Simulation summary

HSE run on Mg6RhBi2 (P-62m), (10-10) surface, 14.0 Å film finished: density of states within about 0.2 eV of the Fermi level = 0.148 states/eV per atom
r²SCAN+D3(BJ) run on Sn2Ge2S3Se5 (P3m1, #156), neutral antisite S on the Sn sublattice (next to 3 S and 3 Se), 36-atom simulation cell, with respect to the elemental phases finished: formation energy = 2.55 eV
HSEsol run on In2Mg5Sr(010) surface (Immm, #71), thickness t = 8.7 Å (remark: doubtful: it includes the strain energy of another functional's geometry) finished: surface energy = 0.67 J/m²
HSE run on Mo4V(001) surface (C2/m, #12), thickness t = 8.0 Å finished: calculated band gap = 0.00 eV
r²SCAN run on PdAu5In2 (Pbam), Ag substituting for In, 1 in 8 finished: density of states within about 0.4 eV of the Fermi level = 0.328 states/eV per atom
SCAN+rVV10 run on CoMoGe(001) surface (Pnma, #62), thickness t = 13.9 Å (remark: doubtful: it includes the strain energy of another functional's geometry) finished: surface energy = 2.74 J/m²
r²SCAN+rVV10 run on SnRh3(100) surface (I4/mmm, #139), thickness t = 7.9 Å finished: work function = 4.78 eV
vdW-DF-cx run on Zn2Ag2Ca3P4 (P-3m1, #164), La dopant on a Ca site (next to 3 Ag, 6 P and 3 Zn), substitution level 1/9 (remark: doubtful: it includes the strain energy of another functional's geometry) finished: substitution energy = 0.10 eV
HSE run on LaNa3Cl6 (R-3, #148) finished: volume = 28.9 Å³ per atom
revTPSS run on Zn6Zr2Ca (P6/mmm, #191), neutral Zr vacancy, 27-atom simulation cell, with respect to the elemental phases (remark: doubtful: it includes the strain energy of another functional's geometry) finished: formation energy = 3.34 eV
MACE-MPA-0 (machine-learned potential) run on Al2GaInP4 (I-42m, #121) finished: volume = 22.2 Å³ per atom
r²SCAN run on TlYMg(10-10) surface (P-62m, #189), thickness t = 6.5 Å finished: work function = 3.18 eV
GGA-PBEsol run on Pt2YLa2 (P4/mbm, #127), neutral antisite Y on the Pt sublattice, 30-atom simulation cell, with respect to the elemental phases finished: formation energy = 3.67 eV
HSE run on Zn3S2Se (P21, #4) finished: calculated widest gap near the Fermi level = 2.865 eV, calculated gap between filled and empty levels = 2.865 eV
r²SCAN run on Sn2Pb6S7Se (Pmmm, #47), Cu dopant on a Sn site, substitution level 1/4 (remark: doubtful: the moment doesn't fit the electron count, so bands are partly filled on this k-mesh) finished: net spin moment of the cell = 0.556 μB, largest spin moment on one atom = 0.213 μB
OFR2 run on Sc4SiGe3O14 (R-3m, #166) (remark: doubtful: it includes the strain energy of another functional's geometry) finished: formation energy = -2.78 eV per atom
r²SCAN run on Cu2RuY8 (C2/m, #12) finished: volume = 25.8 Å³ per atom
vdW-DF3-opt2 run on Nb3S4 (P-3m1, #164) finished: volume = 16.9 Å³ per atom
HSE run on In5Cu2Sr(010) surface (C2/m, #12), thickness t = 7.8 Å finished: density of states within about 0.2 eV of the Fermi level = 0.414 states/eV per atom
r²SCAN run on Ta3Mo (Fm-3m), (110) surface, 4.6 Å film finished: work function = 4.59 eV
r²SCAN run on AuAlSeS (Cm) (remark: doubtful) finished: mean electron effective mass = 0.32 electron masses
HSE run on GaLaSrO4 (I4mm, #107) finished: volume = 13.2 Å³ per atom
OFR2 run on Mg2BaGe2 (I4/mmm, #139) (remark: doubtful: it includes the strain energy of another functional's geometry) finished: formation energy = -0.53 eV per atom
BEEF-vdW run on Sn3GaAg4Sr2 (C222, #21), Na dopant on a Sr site, substitution level 1/6 finished: density of states within about 0.4 eV of the Fermi level = 0.515 states/eV per atom